[hybrid DFT (HSE06)] PbCd16Zn15Se32 [I-4m2]: computed energy gap = 1.35 eV
[r²SCAN+rVV10] Cu2CdSiTe2S2 [C2]: incompressibility = 69 GPa
[DFT (r2SCAN)] HT-TiPtGe(101) surface: work function φ = 4.24 eV
[r²SCAN+rVV10] C₄S₂F₁₂ [P2₁/c]: rigidity modulus = 9 GPa, E-modulus = 22 GPa
[DFT (r2SCAN)] LiCd₂GaS₄ [I4̄2m]: volume per atom = 22.7 A^3/atom
[r²SCAN+rVV10] C15 CaRh₂ (remark: the magnetic order is undecided): largest local moment = 0.24 μ_B, saturation magnetization = 0.10 T, magnitude of the spin polarisation P at the Fermi energy = 35 %, min(E_non-FM) − EFM = 3 meV per magnetic atom
[r²SCAN+rVV10] Cs4SeBr2 [I41/amd]: ρ_calc = 3.82 g/cm3, cohesive energy Ec = 2.93 eV per atom
[r²SCAN+D4] Ag₂SeCl₆ [R3̄]: rigidity modulus = 9 GPa, E-modulus = 23 GPa